compound  space group  case  method  result
Ba2TiRuO6  Pmm2  +2.25% shear strain between [010] and [100]  SevenNet-0 (machine-learned potential)  energy relative to the unstrained cell 1.761 meV/atom; shear stress 1.895 GPa
B27 titanium monosilicide  -  -1% uniaxial strain along [010]  PET-OMat-S (machine-learned potential)  energy relative to the unstrained cell 0.845 meV/atom; uniaxial stress, positive in tension -1.826 GPa
AlCl3 (aluminum chloride)  C2/m, No. 12  -0.5% uniaxial strain along [010]  PBE+D3(BJ)  energy relative to the unstrained cell 0.142 meV/atom; uniaxial stress, positive in tension -0.343 GPa
brownmillerite barium indate  -  -1% uniaxial strain along [100]  PET-OMat-S (machine-learned potential)  energy relative to the unstrained cell 0.567 meV/atom; uniaxial stress, positive in tension -0.981 GPa